[PBEsol+D3] GeSiO4 (Pmmm), neutral Si-on-Ge antisite (site 2 of 2), 36-atom cell, from the pure elements (remark: doubtful: it includes the strain energy of another functional's geometry): ΔEf = -3.1 eV
[DFT-PBEsol] Al₂GaIn₃Sb₆ (P4̄m2), neutral In vacancy (V_{In}) (site 2 of 2), 24 atoms per supercell, pure elements as reference: ΔEf = 2.3 eV
[r²SCAN+D3(BJ)] tetragonal SnBaF₄, neutral Sn vacancy (V_{Sn}), 24 atoms per supercell, pure elements as reference: ΔEf = 2.2 eV
[r²SCAN+rVV10] AlGa₂N₃ (Cmc2₁), neutral N vacancy (V_{N}) (site 2 of 3), 24 atoms per supercell, pure elements as reference (remark: doubtful: it includes the strain energy of another functional's geometry): ΔEf = 4.7 eV
[DFT-r2SCAN] orthorhombic perovskite TiBaO₃, neutral O interstitial (Oᵢ), (001) biaxial strain ε = +2.4%, 30-atom cell, relative to the pure elements (remark: doubtful: it includes the strain energy of another functional's geometry): ΔEf = 2.4 eV
[MACE-MPA-0 (machine-learned potential)] AlBN2 (P-4m2), neutral Al-on-B antisite, 32-atom cell, from the pure elements: ΔEf = -0.9 eV
[PBE+D3(BJ)] TaNbW2Se8 (P-6m2), neutral W vacancy, 36-atom cell, from the pure elements: ΔEf = 4.9 eV
[DFT-PBE] Hf₂SnZrSi₄O₁₆ (Immm), neutral Si vacancy (V_{Si}) (site 2 of 2), 24 atoms per supercell, pure elements as reference: ΔEf = 11.9 eV
[vdW-DF-C09] PbTiBa₂O₆ (P4mm), neutral F in an interstitial position (Fᵢ), 30 atoms per supercell, pure elements as reference (remark: doubtful: it includes the strain energy of another functional's geometry): ΔEf = -1.0 eV
[DFT-r2SCAN] Bi₂K (Fd3̄m), neutral K vacancy (V_{K}), bismuth-rich, 24 atoms/cell (remark: doubtful: the k-mesh, or the interpolation on it, may be too coarse): ΔEf = 0.7 eV
[DFT-PBEsol] α-CaF₂, neutral Ca vacancy (V_{Ca}), fluorine-rich, 48 atoms/cell: ΔEf = 2.0 eV
[DFT (LDA)] BeZrSi (Cmcm), neutral antisite Be on the Si sublattice (Be_{Si}), biaxially strained by +0.75% in the (101̄0) plane (ordered-cell indices), supercell of 24 atoms, chemical potentials of the pure elements: ΔEf = 1.7 eV
[DFT-r2SCAN] Al₅P₄As (Cm), neutral antisite P on the Al sublattice (P_{Al}) (next to 2 As and 2 P), 30 atoms per supercell, pure elements as reference: ΔEf = 3.3 eV
[DFT (LDA)] SiO₂ (C2), neutral O vacancy (V_{O}) (site 5 of 5), oxygen-rich, 24 atoms/cell (remark: doubtful: it includes the strain energy of another functional's geometry): ΔEf = 5.8 eV
[DFT-r2SCAN] Ta₂ZrCaO₈ (C2), neutral Ta vacancy (V_{Ta}) (site 2 of 2), 24 atoms per supercell, pure elements as reference (remark: doubtful: it includes the strain energy of another functional's geometry): ΔEf = 17.1 eV
[DFT-PBEsol] AlNb2 (P63/mmc), neutral Al-on-Nb antisite (14-fold site), 36-atom cell, Nb-rich: ΔEf = 0.4 eV
[PET-OMat-S (machine-learned potential)] GaBPAs (P3m1), neutral Ga interstitial (Gaᵢ), 36 atoms per supercell, pure elements as reference: ΔEf = 2.1 eV
[DFT-r2SCAN] LaB₄C₂ (P4/mmm), neutral La vacancy (V_{La}), 28 atoms per supercell, pure elements as reference (remark: doubtful: it includes the strain energy of another functional's geometry): ΔEf = 1.1 eV
[PET-OMat-S (machine-learned potential)] Al₅BN₄P₂ (P3m1), neutral antisite Al on the P sublattice (Al_{P}) (3-fold site), 36 atoms per supercell, pure elements as reference: ΔEf = 3.0 eV
[PET-MAD-S 1.6 (machine-learned potential)] AlSc₂N₃ (C2/m), neutral antisite Al on the Sc sublattice (Al_{Sc}) (site 1 of 2), 24 atoms per supercell, pure elements as reference: ΔEf = 1.5 eV
[rev-vdW-DF2] brucite-type H₂NiO₂, neutral Ni vacancy (V_{Ni}), (0001) biaxial strain ε = +0.75%, 45-atom cell, relative to the pure elements: ΔEf = 0.5 eV
[SevenNet-0+D3(BJ) (machine-learned potential)] fluorite CdF2 (Fm-3m), neutral F vacancy, 24-atom cell, Cd-rich: ΔEf = -0.1 eV
[r²SCAN+rVV10] half-Heusler TiCoSb (F-43m), neutral Ti vacancy, 24-atom cell, from the pure elements: ΔEf = 3.9 eV
[DFT-r2SCAN] GaInAsSb (P3m1), neutral antisite In on the Ga sublattice (In_{Ga}), 36 atoms per supercell, pure elements as reference (remark: doubtful: it includes the strain energy of another functional's geometry): ΔEf = 0.2 eV